First-principles data

Task: estimate the r2SCAN + T-matrix and Boltzmann transport result for Hf_Si in 4H-silicon carbide (4H polytype, quasi-cubic (k) Si site, neutral, 1e20 defects/cm³) (remark: this method missed its lab check).
Answer: average rate of phonon scattering by defects at 2 THz 5.2 ns⁻¹, average rate of phonon scattering by defects at 3 THz 270 ns⁻¹, average rate of phonon scattering by defects at 4 THz 540 ns⁻¹, average rate of phonon scattering by defects at 6 THz 83 ns⁻¹, average rate of phonon scattering by defects at 8 THz 77 ns⁻¹ and average rate of phonon scattering by defects at 12 THz 75 ns⁻¹